When a Cl atom (bonded to Si, and to Ru of the surface) of intact adsorbed Si(nPr)Cl3 on Ru(0001), with a quarter layer of O in hcp hollows (2×2) (coverage 0.99 per nm²) is calculated with RPBE ΔSCF on r2SCAN+rVV10 geometries (remark: its lab check passed, but had no case like this; at best metastable, as a reacted form is lower), the binding energy of the Cl 2p3/2 photoemission line (zero at the Fermi level, calibrated using one measured line) is 199.96 eV.